DFT results

We ran PBE on a (0 1 0)-oriented PdNiSi₂ surface (Pmc2₁) (d_slab = 17.8 Å) and found that its vacuum work function is 4.29 eV.